Simulation summary

Formula; Space group; Case; Theory; Remark; Result
Hf2OsIn; P4/mmm, tetragonal; -; SG4; -; "shear modulus (Hill average) 58.12 GPa; Young's modulus (Hill average) 152.8 GPa; elastic constant C11 279.3 GPa; elastic constant C12 82.55 GPa; elastic constant C13 100.1 GPa; elastic constant C33 153.0 GPa"
V2Co3Cu; Amm2, orthorhombic; -; PET-OMat-S (machine-learned potential); -; "shear modulus (Hill average) 48.75 GPa; Young's modulus (Hill average) 134.9 GPa; Poisson's ratio (Hill average) 0.384; longitudinal speed of sound in a polycrystal 5.645 km/s; transverse speed of sound in a polycrystal 2.450 km/s; elastic Debye temperature 363.3 K"
Sc6Bi2P; P-62m; -; MACE-MPA-0 (machine-learned potential); -; "shear modulus (Hill average) 44.64 GPa; Young's modulus (Hill average) 110.0 GPa; elastic constant C11 122.6 GPa; elastic constant C12 46.16 GPa; elastic constant C13 42.50 GPa; elastic constant C33 108.9 GPa"
W3Pt; Pm-3n, cubic; on the lattice of V3Pt; PBEsol; -; "shear modulus (Hill average) 178.2 GPa; Young's modulus (Hill average) 484.7 GPa; elastic constant C11 1052 GPa; elastic constant C12 340.9 GPa; elastic constant C44 107.8 GPa; Poisson's ratio (Hill average) 0.360"
Hf5Ti3Ta6; Pm, monoclinic; -; PET-OMat-S (machine-learned potential); -; "shear modulus (Hill average) 33.57 GPa; Young's modulus (Hill average) 92.66 GPa; Poisson's ratio (Hill average) 0.380; longitudinal speed of sound in a polycrystal 3.667 km/s; transverse speed of sound in a polycrystal 1.612 km/s; elastic Debye temperature 201.4 K"
CuYS2; P-4m2, tetragonal; -; PET-OMat-S (machine-learned potential); doubtful: the cell is unstable against strain in DFT; "shear modulus (Hill average) 4.52 GPa; Young's modulus (Hill average) 13.21 GPa; elastic constant C11 97.19 GPa; elastic constant C12 49.51 GPa; elastic constant C13 52.96 GPa; elastic constant C33 55.42 GPa"
elpasolite Cs2NaTbCl6; -; -; PBEsol+U+D3(BJ); -; "shear modulus (Hill average) 13.49 GPa; Young's modulus (Hill average) 34.22 GPa; elastic constant C11 53.48 GPa; elastic constant C12 10.23 GPa; elastic constant C44 9.74 GPa; largest spin moment on one atom 5.950 μB"
TmCsTe2; R-3m, rhombohedral; -; MACE-MPA-0 (machine-learned potential); -; "shear modulus (Hill average) 14.38 GPa; Young's modulus (Hill average) 36.24 GPa; elastic constant C11 45.34 GPa; elastic constant C12 11.81 GPa; elastic constant C13 15.33 GPa; elastic constant C33 52.29 GPa"